Calculated properties

With PBEsol+D3(BJ), we obtain for CaCsH4Na (I4mm) a min. optical phonon freq. at Γ (imag. as negative) of -221.0 cm^-1, a one-third of the trace of the high-frequency dielectric tensor of 3.541, an isotropically averaged refractive index n(λ → ∞) of 1.882 and an optical birefringence (extraordinary minus ordinary) of -0.009.
Calculations on magnesium carbodiimide (MgCN2) (P63/mmc) with LDA yield a computed band gap E_g of 3.49 eV.
With PET-OMat-S (machine-learned potential), we obtain for Ti3WC2As2 (P3m1) a min. optical phonon freq. at Γ (imag. as negative) of 103.3 cm^-1.
Calculations on CaAl2Te4 (P4/nbm) (+0.5% biaxial strain in the (001) plane) with WC yield a computed smallest direct gap of 1.188 eV.
Calculations on YIr2Zn (R3m) (on the lattice of YCo2Zn) with vdW-DF2 yield a computed band gap E_g of 0.00 eV.
With r2SCAN, we obtain for Al2GeN4Zn (I-4) an enthalpy of formation of -0.96 eV atom⁻¹.
Calculations on S3Se2Sn5 (C2/m) with PET-OMAD-S (machine-learned potential) yield an incompressibility of 55 GPa.
Calculations on In2SSnTe2 (P3m1) with PET-MAD-S 1.6 (machine-learned potential) yield an enthalpy of formation of -0.39 eV atom⁻¹.
Calculations on Ni3In (Pm-3m) with HSE06 yield a N(E) within ~0.2 eV of E_F of 0.331 states/eV per atom, a spin polarisation of the electronic states near the Fermi level of 1.86 % and a maximum spin magnetic moment on a single atom of 0.568 Bohr magnetons.
Calculations on Cd5S6Zn (P3m1) with GW (G₀W₀@r2SCAN) yield a computed smallest direct gap of 2.181 eV.
Calculations on CMo2N3Ta2 (Pm) with rMS-RPBEl yield a N(E) within ~0.2 eV of E_F of 0.257 states/eV per atom.
With r2SCAN, we obtain for AlAsGa6Sb6 (Imm2) a harmonic mean of the directional hole effective masses of 0.092 m_0.
With PET-OMAD-S (machine-learned potential), we obtain for Ag2BeGeS4 (I-4) a cell volume per atom of 19.2 Å³/atom.
With PBEsol, we obtain for La6As2PSb3 (C2/m) an enthalpy of formation of -1.38 eV atom⁻¹.
Calculations on W4C3 (I4/mmm) with HSE06 (remark: doubtful: it includes the strain energy of another functional's geometry) yield an enthalpy of formation of 0.14 eV atom⁻¹.
Calculations on CsRb2TaSe4 (I-42m) with evGW@r2SCAN yield a computed band gap E_g of 4.45 eV.
With LDA, we obtain for SnSiS4 (I-4) a θ_D^el of 238.4 K.
Calculations on Rh2SnY (I4/mmm) with MGGAC yield a N(E) within ~0.2 eV of E_F of 0.366 states/eV per atom and an average band velocity magnitude at E_F of 5.766 10⁵ m/s.
With r2SCAN, we obtain for C3Si4Sn3 (R3m) (under biaxial strain of +2% in the (0001) plane) a cell volume per atom of 18.5 Å³/atom.
Calculations on Cl6RbSn2Tl (R3) (at the lattice parameters of RbTlPb2Cl6) with PBEsol yield a computed band gap E_g of 2.03 eV.
Calculations on Mg3Se2Te (I-4m2) with SCAN yield an electron effective mass of 0.22 m_0.
Calculations on AlGaInP3 (Cm) with GFN1-xTB (tight binding) yield a min. optical phonon freq. at Γ (imag. as negative) of 68.61 cm^-1.
With r2SCAN, we obtain for SSeSnZn (P2/m) a cell volume per atom of 21.5 Å³/atom.
With WC, we obtain for chalcopyrite ZnSiP2 (I-42d) a cell volume per atom of 19.1 Å³/atom.
Calculations on AlCaO6SrTa (F-43m) with PBEsol (remark: doubtful: the cell and its end members may not have kept one structure) yield an enthalpy of mixing ΔH_mix from the Fm-3m end members Sr2AlTaO6 and Ca2AlTaO6 of 2.584 meV per atom.
With WC, we obtain for Cr2MnSe4 (P-1) a maximum spin magnetic moment on a single atom of 3.748 Bohr magnetons.
With PET-OMat-S (machine-learned potential), we obtain for Al2SiTe (I-42d) an incompressibility of 53 GPa.
Calculations on nickel monosilicide (NiSi) (P4/nmm) with LDA yield a N(E) within ~0.2 eV of E_F of 0.283 states/eV per atom and an average band velocity magnitude at E_F of 5.853 10⁵ m/s.
Calculations on Ag3NaTe4Zr (P-43m) with HSE06 yield an elastic tensor component C44 of 5.80 GPa, a ν_VRH of 0.368, a polycrystalline longitudinal sound velocity of 2.635 km/s, a transverse wave speed c_T in a polycrystalline solid of 1.203 km/s and a θ_D^el of 125.6 K.
With PBEsol, we obtain for AsBaBrMg (P4/nmm) (under biaxial strain of -1% in the (110) plane) a cell volume per atom of 27.9 Å³/atom.
With LDA, we obtain for RuIrNiAl3 (P3m1) a computed band gap E_g of 0.00 eV.
Experiment gives Zr3N4 (phase not stated) a refractive index of 3.2. With r2SCAN, we obtain for trizirconium tetranitride (Zr3N4) (C2/m) (remark: doubtful) a one-third of the trace of the high-frequency dielectric tensor of 9.195 and an isotropically averaged refractive index n(λ → ∞) of 3.032.